| formula | space group | system | theory | remark | result |
|---|---|---|---|---|---|
| bare Ru(0001) | - | (benzene)(1,3-cyclohexadiene)ruthenium adsorbed on a full inhibitor layer of acetic acid (bound by AcOH → C2H3O2* + ½ H2; 7.6 per nm²), less one molecule per cell,, 1.57 nm² cell, gas at 10 Pa | transition-state theory on r²SCAN+rVV10 | not checked against measurements; with estimated vibrations | log10 θ_eq of the intact molecule at 250 °C, neglecting reactions -9.7 |
| amorphous In-Ga-Zn oxide (In:Ga:Zn = 1:3:2) | - | O atom (bonded to 2 Ga and 2 Zn at 1.89 to 2.25 Å), defect-free, quenched sample 4 | r²SCAN with semicore states | such values missed their lab check; a learned potential made the glass | oxygen-17 quadrupolar coupling C_Q -2.40 MHz |
| free-standing (100) slab of polar orthorhombic (Pca21) ZrO2 with 4 cation layers | - | polar axis c, bare | r²SCAN+rVV10 | not checked against measurements; it may have no barrier to the lower form; only metastable | average metal–oxygen bond distance for O bonded to 2 cations on the side with the lower vacuum level 2.03 Å; average Bader charge of O bonded to 2 cations at the surface with the lower vacuum level -1.27 e; average metal–oxygen bond distance for O bonded to 3 cations on the side with the lower vacuum level 2.09 Å; average Bader charge of O bonded to 3 cations at the surface with the lower vacuum level -1.32 e; average metal–oxygen bond distance for O bonded to 4 cations on the side with the lower vacuum level 2.25 Å; average Bader charge of O bonded to 4 cations at the surface with the lower vacuum level -1.35 e |
| the intermediate in the aqueous cleavage of the Si-O bond of Si(OH)3-OC2H5 (a cluster model of deposited SiO2) by acid hydrolysis with H3O⁺ | - | 3 further explicit waters, etchant at 1 mol/L, associative path; at this point: adduct | B3LYP-D4/C-PCM | - | Si–O distance to the leaving group 1.831 Å |
| Y–Gd co-doped polar o-phase Hf0.5Zr0.5O2 (Pca2_1) with Y on 6.25% and Gd on 6.25% of cation sites, compensated by vacancies on 3.12% of O sites | - | stress-free, one quasi-random Hf14Zr14Y2Gd2O62 cell, uniform polarization reversal with oxygen crossing the cation planes, through Pbcm | HSE06 on r²SCAN+rVV10 geometries | 4f levels left out | calculated band gap (at the transition state) 4.77 eV |
| the Σ61 (650)[001] symmetric tilt grain boundary in fcc Cu | - | - | r²SCAN | not checked against measurements; a lower structure may exist; may depend on the cell's size | work of separation into two free surfaces 3.31 J m-2 |
| the gas-phase ion-pair formation e⁻ + SnCl(NH2)3 → Sn(NH2)3⁺ + Cl⁻ + e⁻ | - | - | CCSD(T)//ωB97X-D3(BJ) | not checked against measurements; a structure keeps a stray imaginary mode | thermochemical threshold E_th(0 K) 7.02 eV |
| Pb-doped SiGe (F-43m, 6.25% of Si sites substituted, 1.5×10²¹ cm⁻³) | - | ordered alloy, periodic array of neutral dopants, at the undoped r2SCAN lattice, site symmetry -43m | r²SCAN | not checked against measurements | average bond length around Pb 2.617 Å; Pb displacement from the substitutional site 0.00 Å; ⟨d_NN⟩ of the replaced atom in the pure host 2.402 Å |
| Li/Si co-substituted wurtzite AlN with cation-site fractions of 8.33% Li and 16.7% Si | - | stress-free, one quasi-random Al36Si8Li4N48 cell, single domain | r²SCAN+rVV10 | not checked against measurements | piezoelectric stress constant e33 1.39 C/m2; piezoelectric stress constant e31 -0.51 C/m2; piezoelectric stress constant e15 -0.29 C/m2; effective e31 of a clamped film -0.88 C/m2 |
| amorphous indium gallium zinc oxide with an atomic ratio of In:Ga:Zn = 10:1:1 | - | H atom (neighbours In at 1.84 Å (which has 5 O), In at 2.01 Å (3 O); nearest O at 2.69 and 2.73 Å) at an O vacancy holding two H (charge 0; as two H on metals; the missing O was bonded to 3 In; nearest metals In at 1.7 Å, In at 2.3 Å, In at 2.3 Å, In at 3.1 Å and In at 3.6 Å) | LAK on r²SCAN geometries | such values missed their lab check, which had only other elements; a learned potential made the glass | ²H NMR quadrupolar coupling parameter C_Q 0.052 MHz; electric-field-gradient (EFG) asymmetry η 0.37 |
| amorphous indium gallium zinc oxide with an atomic ratio of In:Ga:Zn = 1:1:2 | - | O atom (bonded to 2 In and 2 Zn; 3.66 Å from the defect) at an O vacancy (charge 0; the missing O was bonded to 3 In and 1 Zn; nearest metals In at 1.8 Å, Zn at 1.8 Å, In at 2.2 Å, In at 2.9 Å and Zn at 3.7 Å) | HSE06 on r²SCAN geometries | such values missed their lab check; a learned potential made the glass | oxygen-17 quadrupolar coupling C_Q 2.25 MHz |
| Al | Fm-3m | decohesion at a (111) layer of scandium atoms substituting for aluminum, 3.63 Sc per nm² or 1 per 4 primitive cells of the plane, neutral cell, cut between atomic planes 2.30 Å apart | r²SCAN | - | unrelaxed E_sep (opening δ = 0.25 Å) 0.148 J m-2; unrelaxed E_sep (opening δ = 0.45 Å) 0.394 J m-2; unrelaxed E_sep (opening δ = 0.51 Å) 0.475 J m-2; unrelaxed E_sep (opening δ = 0.65 Å) 0.660 J m-2; unrelaxed E_sep (opening δ = 0.9 Å) 0.957 J m-2; unrelaxed E_sep (opening δ = 1.4 Å) 1.389 J m-2 |
| bare Mo(110) | - | Si atom (bonded to 2 H and N, and to 2 Mo of the surface; one of 2 alike) of intact adsorbed trisilylamine, coverage 0.89 per nm² | r²SCAN+rVV10 | partly dissociated, with a bond stretched by over 18%; at best metastable, as a reacted form is lower | shortest Si–H bond 1.49 Å; longest Si–H bond length 1.67 Å; d(Si–N) 1.82 Å; length of the shortest bond from silicon to surface molybdenum 2.52 Å; largest Si(adsorbate)–Mo(surface) bond distance 2.66 Å; Δz above the uppermost heavy atom of the adsorbate-free surface 2.1 Å |
| gaseous SiPhF3 | - | name: trifluoro(phenyl)silane | ωB97X-D3(BJ) | - | zero-point vibrational energy 2.771 eV |
| gas-phase reaction GeH3Et → GeH2 + C2H6 | - | - | r²SCAN-D4//PBE0-D3(BJ) | the same calculation in ωB97M-V missed its lab check | H_TS − H_reactants at 298 K, single step 225.2 kJ/mol |
| Zr-doped SnO2 (P42/mnm, 3.12% of Sn sites substituted, 8.6×10²⁰ cm⁻³) | - | periodic array of neutral dopants, at the undoped r2SCAN lattice, no spin-orbit coupling | LAK on r²SCAN geometries | not checked against measurements | mean energy of the second-lowest Zr d level in the conduction band (above the valence band edge) 5.62 eV; bottom of the second-lowest Zr d level in the conduction band (above the valence band edge) 5.22 eV; top of the second-lowest Zr d level in the conduction band (above the valence band edge) 6.01 eV; filling of the second-lowest Zr d level in the conduction band 0.0 %; share on Zr of the second-lowest Zr d level in the conduction band 66 % |
| amorphous In-Ga-O with In:Ga = 2:1 | - | O atom (neighbours Ga at 1.90 Å (which has 5 O), Ga at 1.99 Å (4 O), In at 2.13 Å (6 O), In at 2.43 Å (6 O); 2.79 Å from the defect) at an O vacancy (charge +2; the missing O was bonded to 1 In and 2 Ga; nearest metals Ga at 2.3 Å, Ga at 2.4 Å, In at 2.4 Å, Ga at 3.1 Å and Ga at 3.1 Å) | HSE06 ΔSCF on r²SCAN geometries | not checked against measurements; a learned potential made the glass; the structure isn't a minimum in HSE06; includes a lasting rearrangement of the glass; without the cell's charged background, about 0.2 eV higher per unit of positive charge | O 1s XPS binding energy shift vs. the mean over O atoms in the defect-free film 0.58 eV |
| amorphous Ta2O5 surface bearing 4.7 OH groups per nm² | - | reaction [C5H7O2]* + Ru(tmm)(CO)3 → [C5H7O2]Ru(tmm)(CO)2* + CO (Ru(tmm)(CO)3 = tricarbonyl(trimethylenemethane)ruthenium) at a full inhibitor layer of acetylacetone (enol) (bound by Hacac + OH* → C5H7O2* + H2O; 3.1 per nm²), less one molecule per cell,, 1.27 nm² cell | r²SCAN+rVV10 | not checked against measurements; one patch of a glass that a learned potential made; the slab has a lower form | TS energy relative to separated reactants 0.95 eV; activation energy from the adsorbed state 1.82 eV; ΔE, separated reactants → adsorbed products 0.44 eV; net reaction energy with reactants and products at infinite separation 0.69 eV |
| amorphous indium gallium zinc oxide with an atomic ratio of In:Ga:Zn = 5:1:3 | - | Zn atom (bonded to 4 O at 1.97 to 2.06 Å), defect-free, quenched sample 3 | LAK on r²SCAN geometries | such values missed their lab check; a learned potential made the glass | nuclear quadrupole coupling constant C_Q of ⁶⁷Zn 11.6 MHz |
| CF2 adsorbed on H-terminated Si(111), with one H on each top Si atom | - | coverage 0.87 per nm², intact | HSE06-D3//r²SCAN+rVV10 | not checked against measurements; at best metastable, as a reacted form is lower in r2SCAN+rVV10 | ΔE_ads (negative means binding) -0.12 eV |
| HfCl4/α-MoO3(010) adsorption system, bare surface | - | coverage 0.77 per nm², intact | r²SCAN+rVV10 | not checked against measurements | ΔE_ads (negative means binding) -0.62 eV |
| gaseous ZnCl2(py) | - | name: dichloro(pyridine)zinc | ωB97M-V//ωB97X-D3(BJ) | - | C 2p character of the added electron's orbital in the geometry-optimised anion 71 %; N 2p character of the added electron's orbital in the geometry-optimised anion 24 %; added-electron orbital character not attributable to occupied free-atom shells (geometry-optimized anion) 5 %; root-mean-square (RMS) radius of the orbital occupied by the extra electron in the geometry-optimized anion 2.0 Å |
| InGaZnO4 quenched into the amorphous state at 3 K ps⁻¹ | - | In atom (bonded to 4 O at 2.01 to 2.14 Å), defect-free, quenched sample 3 | HSE06 on r²SCAN geometries | such values missed their lab check, which had only other elements; a learned potential made the glass | ¹¹⁵In nuclear quadrupole coupling constant (C_Q) 312 MHz |
| α-AlF3(01-12) at its sixfold site | - | ligand transfer F* + SiCl3(CH3) → Cl* + SiFCl2(CH3), which hands Cl to a top Al atom (originally bonded to 6 F), 1.92 nm² cell | RPBE//r²SCAN+rVV10 | not checked against measurements | ΔE_ads before reaction (negative if bound) 0.24 eV; reaction energy ΔE = E(separated products) − E(separated reactants) -0.03 eV; reaction energy before product desorption, relative to the separated reactants -0.16 eV; reaction energy of the product desorption step 0.13 eV |
| free-standing (100) slab of polar orthorhombic (Pca21) HfO2 with 6 cation layers | - | polar axis c, 1×2 cell, bare | HSE06 on r²SCAN+rVV10 geometries | this method missed its lab check; the k-mesh can miss a band edge | ionisation potential from the bulk valence band maximum averaged over the two faces 8.78 eV |
| the gas-phase abstraction RuOF4 + H → RuOF3 + HF | - | - | ωB97X-D3(BJ) | - | Hirshfeld atomic charge of ruthenium in product 1 0.94 e; new H–F bond length in the second product 0.93 Å; Mayer bond order of the second product's new hydrogen–fluorine bond 0.97 |
| one copper atom on an unsupported GaSe monolayer with one selenium vacancy on the upper side | - | at the transition state for passing through | r²SCAN+rVV10 | - | structural deformation energy of the sheet 1.54 eV |
| F/a-Al2O3 at 7.2 F atoms nm⁻² | - | surface Al atom (bonded to F and 3 O, and to C of the adsorbate; 1.4 Å below the adsorbate-free surface's top heavy atom) beside intact adsorbed AlEt3, coverage 0.90 per nm² | r²SCAN on r²SCAN+rVV10 geometries | one small patch, and a learned potential made the glass; the surface is metastable, as it has a lower form; partly dissociated, with a bond stretched by over 18%; a bond of the surface opens | ground-state QTAIM charge of Al 2.48 e; final-state partial charge on Al from Bader analysis, including the charge of the core hole 2.78 e |
| the gas-phase dissociation OCH2CF3⁺ (rearranged) → CF3CH2 + O⁺ | - | parent molecule: 2,2,2-trifluoroethoxyl radical | ωB97M-V//ωB97X-D3(BJ) | not checked against measurements; unsure, as CCSD(T) disagrees | dissociation energy at 0 K 9.95 eV |
| amorphous HfO2 on amorphous InGa3Zn2O8 | - | model's only O atom bonded to three In and one Ga in the amorphous InGa3Zn2O8 in a stack | PBEsol on HSE06 geometries | atoms' shifts narrowly missed their lab check; one small model of the interface | oxygen 1s core-level binding-energy shift (initial state) from the average over the amorphous InGa3Zn2O8 interior -0.21 eV |
| the gas-phase dissociative ionization e⁻ + Ge(OH)3 → Ge(OH)2 + OH⁺ + 2 e⁻ | - | - | ωB97M-V//ωB97X-D3(BJ) | not checked against measurements | thermochemical threshold E_th(0 K) 14.97 eV |
| Ge on Ti's site in amorphous Ti42C17N41 | - | mean over sites | PBEsol on r²SCAN geometries | not checked against measurements; a learned potential made the glass; some hops end in hardly any well; some hops differ from the host atom's; sites were chosen for an easy hop of the host's atom | vacancy-hop activation energy relative to Ti self-diffusion (migration barrier difference minus binding energy) -1.11 eV |